Relaxed structures from a DFT study of the reaction H(g) + SiH3* → SiH2* + H2(g) (abstraction by a radical) at a surface C atom on otherwise H-covered diamond(110)

They can include metastable forms and reference structures, such as a clean host or a free molecule. Learned potentials proposed many of the starting structures, and made any amorphous part.

A slab (C96H50Si), relaxed in r2SCAN+rVV10 with the first 48 atoms held:
147
Lattice="10.0618 0 0 0 10.6722 0 0 0 22.5" pbc="T T F"
H 0 0.266 6
H 2.515 0.266 6
H 5.031 0.266 6
H 7.546 0.266 6
H 1.258 2.402 6
H 3.773 2.402 6
H 6.289 2.402 6
H 8.804 2.402 6
H 0 3.823 6
H 2.515 3.823 6
H 5.031 3.823 6
H 7.546 3.823 6
H 1.258 5.96 6
H 3.773 5.96 6
H 6.289 5.96 6
H 8.804 5.96 6
H 0 7.381 6
H 2.515 7.381 6
H 5.031 7.381 6
H 7.546 7.381 6
H 1.258 9.517 6
H 3.773 9.517 6
H 6.289 9.517 6
H 8.804 9.517 6
C 0 0.889 6.882
C 2.515 0.889 6.882
C 5.031 0.889 6.882
C 7.546 0.889 6.882
C 1.258 1.779 6.882
C 3.773 1.779 6.882
C 6.289 1.779 6.882
C 8.804 1.779 6.882
C 0 4.447 6.882
C 2.515 4.447 6.882
C 5.031 4.447 6.882
C 7.546 4.447 6.882
C 1.258 5.336 6.882
C 3.773 5.336 6.882
C 6.289 5.336 6.882
C 8.804 5.336 6.882
C 0 8.004 6.882
C 2.515 8.004 6.882
C 5.031 8.004 6.882
C 7.546 8.004 6.882
C 1.258 8.893 6.882
C 3.773 8.893 6.882
C 6.289 8.893 6.882
C 8.804 8.893 6.882
C 1.258 2.669 8.124
C 3.774 2.67 8.126
C 6.288 2.67 8.126
C 8.804 2.669 8.124
C 0 3.556 8.125
C 2.516 3.556 8.124
C 5.031 3.555 8.142
C 7.546 3.556 8.124
C 1.258 6.227 8.125
C 3.775 6.225 8.125
C 6.287 6.225 8.125
C 8.804 6.227 8.125
C 0 7.113 8.125
C 2.516 7.113 8.125
C 5.031 7.113 8.126
C 7.546 7.113 8.125
C 1.257 9.785 8.124
C 3.774 9.784 8.124
C 6.288 9.784 8.124
C 8.805 9.785 8.124
C 0 10.671 8.123
C 2.515 10.671 8.124
C 5.031 10.671 8.124
C 7.546 10.671 8.124
C 0 0.891 9.384
C 2.515 0.891 9.385
C 5.031 0.892 9.384
C 7.547 0.891 9.385
C 1.257 1.774 9.384
C 3.774 1.776 9.38
C 6.288 1.776 9.38
C 8.805 1.774 9.384
C 0 4.45 9.386
C 2.515 4.448 9.385
C 7.547 4.448 9.385
C 5.031 4.455 9.427
C 1.258 5.333 9.386
C 3.772 5.334 9.39
C 6.29 5.334 9.39
C 8.804 5.333 9.386
C 0 8.007 9.384
C 2.514 8.01 9.383
C 5.031 8.007 9.388
C 7.548 8.01 9.383
C 1.257 8.892 9.383
C 3.773 8.892 9.386
C 6.289 8.892 9.386
C 8.805 8.892 9.383
C 1.255 2.684 10.614
C 3.763 2.672 10.617
C 6.299 2.672 10.617
C 8.807 2.684 10.614
C 0 3.538 10.615
C 2.511 3.534 10.61
C 7.551 3.534 10.61
C 1.258 6.246 10.616
C 8.804 6.246 10.616
C 3.764 6.251 10.605
C 6.298 6.251 10.606
C 0 7.098 10.616
C 2.511 7.105 10.611
C 5.031 7.094 10.62
C 7.551 7.105 10.611
C 1.257 9.8 10.615
C 3.773 9.801 10.617
C 6.289 9.801 10.617
C 8.805 9.8 10.615
C 0 10.654 10.616
C 2.514 10.653 10.617
C 5.031 10.655 10.616
C 7.547 10.653 10.617
C 5.031 3.536 10.699
H 0 0.578 11.531
H 2.51 0.573 11.534
H 5.031 0.579 11.533
H 7.552 0.573 11.534
H 3.719 2.042 11.507
H 6.343 2.043 11.508
H 1.258 2.09 11.531
H 8.804 2.09 11.531
H 0 4.133 11.532
H 2.503 4.13 11.526
H 7.559 4.129 11.526
H 1.262 5.652 11.533
H 3.729 5.659 11.518
H 6.333 5.659 11.519
H 8.8 5.652 11.534
H 0 7.694 11.532
H 2.515 7.698 11.528
H 5.031 7.684 11.541
H 7.548 7.699 11.528
H 1.257 9.204 11.53
H 3.775 9.205 11.533
H 6.287 9.205 11.533
H 8.805 9.203 11.53
Si 5.031 4.062 12.584
H 5.028 5.459 13.097
H 3.845 3.423 13.221
H 6.221 3.428 13.22

A slab (C96H49Si, net moment 1 μB), relaxed in r2SCAN+rVV10 with the first 48 atoms held:
146
Lattice="10.0618 0 0 0 10.6722 0 0 0 22.5" pbc="T T F"
H 0 0.266 6
H 2.515 0.266 6
H 5.031 0.266 6
H 7.546 0.266 6
H 1.258 2.402 6
H 3.773 2.402 6
H 6.289 2.402 6
H 8.804 2.402 6
H 0 3.823 6
H 2.515 3.823 6
H 5.031 3.823 6
H 7.546 3.823 6
H 1.258 5.96 6
H 3.773 5.96 6
H 6.289 5.96 6
H 8.804 5.96 6
H 0 7.381 6
H 2.515 7.381 6
H 5.031 7.381 6
H 7.546 7.381 6
H 1.258 9.517 6
H 3.773 9.517 6
H 6.289 9.517 6
H 8.804 9.517 6
C 0 0.889 6.882
C 2.515 0.889 6.882
C 5.031 0.889 6.882
C 7.546 0.889 6.882
C 1.258 1.779 6.882
C 3.773 1.779 6.882
C 6.289 1.779 6.882
C 8.804 1.779 6.882
C 0 4.447 6.882
C 2.515 4.447 6.882
C 5.031 4.447 6.882
C 7.546 4.447 6.882
C 1.258 5.336 6.882
C 3.773 5.336 6.882
C 6.289 5.336 6.882
C 8.804 5.336 6.882
C 0 8.004 6.882
C 2.515 8.004 6.882
C 5.031 8.004 6.882
C 7.546 8.004 6.882
C 1.258 8.893 6.882
C 3.773 8.893 6.882
C 6.289 8.893 6.882
C 8.804 8.893 6.882
C 1.258 2.669 8.125
C 3.773 2.67 8.126
C 6.288 2.67 8.126
C 8.804 2.669 8.124
C 0 3.556 8.125
C 2.516 3.557 8.124
C 5.031 3.555 8.139
C 7.546 3.557 8.124
C 1.258 6.227 8.125
C 3.775 6.225 8.125
C 6.287 6.225 8.125
C 8.804 6.227 8.125
C 0 7.113 8.125
C 2.516 7.113 8.125
C 5.031 7.113 8.125
C 7.546 7.113 8.125
C 1.257 9.784 8.124
C 3.773 9.785 8.124
C 6.289 9.785 8.124
C 8.805 9.784 8.124
C 0 10.671 8.124
C 2.515 10.671 8.124
C 5.031 10.671 8.124
C 7.547 10.671 8.124
C 0 0.891 9.384
C 2.514 0.891 9.385
C 5.031 0.892 9.384
C 7.547 0.891 9.385
C 1.257 1.774 9.384
C 3.773 1.775 9.38
C 6.289 1.775 9.381
C 8.805 1.774 9.384
C 0 4.45 9.386
C 2.515 4.448 9.386
C 7.547 4.448 9.385
C 5.031 4.451 9.423
C 1.258 5.333 9.386
C 3.773 5.333 9.393
C 6.289 5.333 9.393
C 8.804 5.333 9.386
C 0 8.007 9.385
C 2.514 8.01 9.383
C 5.031 8.011 9.384
C 7.548 8.01 9.384
C 1.257 8.892 9.384
C 3.773 8.893 9.385
C 6.289 8.893 9.385
C 8.805 8.892 9.384
C 1.255 2.684 10.614
C 3.763 2.672 10.618
C 6.299 2.672 10.619
C 8.807 2.684 10.614
C 0 3.538 10.616
C 2.511 3.535 10.611
C 7.551 3.535 10.611
C 1.258 6.245 10.617
C 8.804 6.245 10.617
C 3.768 6.257 10.604
C 6.293 6.256 10.605
C 0 7.097 10.617
C 2.512 7.103 10.615
C 5.031 7.102 10.614
C 7.55 7.103 10.615
C 1.257 9.8 10.616
C 3.773 9.802 10.617
C 6.289 9.802 10.617
C 8.805 9.8 10.616
C 0 10.654 10.616
C 2.514 10.653 10.617
C 5.031 10.656 10.617
C 7.548 10.653 10.617
C 5.031 3.531 10.687
H 0 0.578 11.531
H 2.511 0.574 11.534
H 5.031 0.58 11.533
H 7.551 0.574 11.534
H 3.724 2.048 11.512
H 6.339 2.049 11.514
H 1.258 2.09 11.532
H 8.804 2.09 11.531
H 0 4.133 11.533
H 2.503 4.131 11.526
H 7.56 4.132 11.525
H 8.801 5.65 11.534
H 1.261 5.65 11.534
H 3.767 5.673 11.539
H 6.296 5.673 11.539
H 0 7.693 11.533
H 2.515 7.698 11.531
H 5.031 7.691 11.534
H 7.547 7.698 11.531
H 1.257 9.204 11.531
H 3.774 9.205 11.532
H 6.287 9.205 11.532
H 8.805 9.204 11.531
Si 5.028 4.162 12.524
H 3.856 3.562 13.234
H 6.238 3.63 13.226
